2H-MoTe2 (P63/mmc) with N on 1% of the Te sites (2.6×10²⁰ cm⁻³) (bulk layered crystal, periodic array of neutral dopants, at the undoped r2SCAN+rVV10 lattice, no spin-orbit coupling) was studied in r²SCAN on r²SCAN+rVV10 geometries (remark: not checked against measurements; its carriers are neither clearly free nor bound), where its energy of the K conduction-band valley above the conduction-band minimum (undoped host) equals 0.138 eV, its change on doping of the K conduction-band valley energy relative to E_C equals -0.054 eV and its depth of the valence valley at K below the valence band edge in the undoped host equals 0.071 eV.
tellurium-doped 2H-MoS2 (P63/mmc) at a doping level of 7.7×10²⁰ atoms/cm³ (2.08% S-site substitution) (bulk layered host at its undoped r2SCAN+rVV10 lattice constants, regularly spaced neutral dopants, without spin-orbit effects) was studied in LAK on r²SCAN+rVV10 geometries (remark: not checked against measurements), where its energy of the K conduction-band valley above the conduction-band minimum (undoped host) equals 0.039 eV and its change on doping of the K conduction-band valley energy relative to E_C equals 0.052 eV.
2H-MoTe2 (P63/mmc) with V on 2% of the Mo sites (2.6×10²⁰ cm⁻³) (bulk layered crystal, periodic array of neutral dopants, at the undoped r2SCAN+rVV10 lattice, no spin-orbit coupling) was studied in r²SCAN on r²SCAN+rVV10 geometries (remark: not checked against measurements), where its energy of the K conduction-band valley above the conduction-band minimum (undoped host) equals 0.138 eV, its change on doping of the K conduction-band valley energy relative to E_C equals -0.003 eV, its depth of the valence valley at K below the valence band edge in the undoped host equals 0.071 eV and its change in the K-point valence valley depth below the VBM due to doping equals -0.016 eV.
Within TASK on r²SCAN+rVV10 geometries, germanium-doped 2H-MoTe2 (P63/mmc) at a doping level of 5.4×10²⁰ atoms/cm³ (2.08% Te-site substitution) (bulk layered host at its undoped r2SCAN+rVV10 lattice constants, regularly spaced neutral dopants, without spin-orbit effects) (remark: not checked against measurements) is found to have an energy of the K conduction-band valley above the conduction-band minimum (undoped host) of 0.027 eV, a change on doping of the K conduction-band valley energy relative to E_C of 0.023 eV, a depth of the valence valley at K below the valence band edge in the undoped host of 0.040 eV and a change in the K-point valence valley depth below the VBM due to doping of 0.005 eV.
V-doped 2H-MoTe2 (P63/mmc, 12.5% of Mo sites substituted, 1.6×10²¹ cm⁻³) (bulk layered host at its undoped r2SCAN+rVV10 lattice constants, regularly spaced neutral dopants, without spin-orbit effects) was studied in TASK on r²SCAN+rVV10 geometries (remark: not checked against measurements; its carriers are neither clearly free nor bound), where its energy of the K conduction-band valley above the conduction-band minimum (undoped host) equals 0.027 eV, its change on doping of the K conduction-band valley energy relative to E_C equals -0.003 eV and its depth of the valence valley at K below the valence band edge in the undoped host equals 0.038 eV.